Simulation summary

When cubic tin(II) fluoride (Fm-3m) (constrained to the PbF2 lattice) is calculated with AM05, the calculated band gap is 3.3 eV.

When orthorhombic MoW4Nb3 (Cmm2) (under biaxial strain of -1% in the (001) plane) is calculated with LAK, the calculated band gap is 0.0 eV.

We ran PBE+SOC on B2 MgAg (Pm-3m) (+3% uniaxial strain along [110]) and found that its calculated band gap is 0.0 eV. When unstrained MgAg (Pm-3m) is measured, the band gap is 0 eV (metallic, no gap).

We ran DFT-LDA on a sheet of GeBiInTe4 and found that its calculated band gap is 0.3 eV.

We ran DFT-LDA on tetragonal NbTaK2O6 (P4/mmm) ([100] axis strained uniaxially by +1.5%) and found that its calculated band gap is 1.6 eV. When unstrained KTa0.5Nb0.5O3 (alloy) is measured, the band gap is 3.6 eV.

We ran DFT (PBEsol) on SnGe2SiO8 (P2/m) (+0.5% biaxial strain in the (001) plane) and found that its calculated band gap is 1.7 eV.

We ran GFN1-xTB (tight binding) on orthorhombic Mo2WNbSe8 (Imm2) (under biaxial strain of +0.75% in the (010) plane) and found that its calculated band gap is 0.0 eV.

When monoclinic SnGeSeTe (Pm) ([010] axis strained uniaxially by +0.8%) is calculated with HSE06@PBE, the calculated band gap is 0.7 eV.

When CdSnO2 (P4/nmm) is calculated with revPBE+D3, the calculated band gap is 1.2 eV.

We ran PBE+D3(BJ) on rhombohedral SnZn2SiO6 (R3) (+2.4% equibiaxial strain in (0001), other strain components zero) and found that its calculated band gap is 1.9 eV.

When rhombohedral BST50 (R3m) is calculated with TASK, the calculated band gap is 2.9 eV. Experimentally, Ba0.5Sr0.5TiO3 (alloy, Pm-3m) has an optical gap of 3.96 eV (film).

When hexagonal W3CsO9 (P6/mmm) ([0001] axis strained uniaxially by +1%) is calculated with DFT (PBEsol), the calculated band gap is 0.0 eV.

When orthorhombic hafnium dioxide (Pca21) (+3% shear, axes [100] and [010]) is calculated with PBE0@PBE, the calculated band gap is 7.0 eV. Measurements on HfO2 (phase not stated) find a band gap of 6.0 eV (gate dielectric).

We ran hybrid DFT (HSE06) on triclinic silver orthovanadate (P-1) (under biaxial strain of +2% in the (001) plane) and found that its calculated band gap is 2.1 eV.

We ran B3LYP on PbZnSe2 (P-6m2) (remark: doubtful: the step to a band edge, which was taken from another method's bands, may not hold here) and found that its calculated band gap is 0.9 eV.

We ran r2SCAN+rVV10 on PbSiPAs (R3m) (at 8 GPa) and found that its calculated band gap is 0.0 eV.

When orthorhombic zinc metasilicate (Ibam) is calculated with HSE06@PBE, the calculated band gap is 5.3 eV.

We ran revPBE on tetragonal BiAgO2 (P4mm) (remark: doubtful: so small a gap may close between the k-points) and found that its calculated band gap is 0.1 eV.

When orthorhombic InB2AlP4 (Amm2) ([001] axis strained uniaxially by +1%) is calculated with DFT (PBEsol), the calculated band gap is 0.2 eV.

We ran hybrid DFT (HSE06) on monoclinic ordered Sn0.125Ge0.125Si0.75 (Pm) ([010] axis strained uniaxially by -0.75%) (remark: doubtful: the step to a band edge, which was taken from another method's bands, may not hold here) and found that its calculated band gap is 0.7 eV.

We ran PW91 on Cd5ZnS5Se (P3m1) (at 1 GPa) and found that its calculated band gap is 0.7 eV.

When TiMoN2 (P-6m2) (+2% biaxial strain in the (0001) plane, other dimensions held) is calculated with DFT (PBEsol), the calculated band gap is 0.0 eV.

When orthorhombic HfGe2TiO8 (Pmm2) ([010] axis strained uniaxially by +3%) is calculated with optB88-vdW, the calculated band gap is 2.0 eV.

When monoclinic Al6ZnSiN8 (Pm) is calculated with hybrid DFT (HSE06), the calculated band gap is 4.2 eV.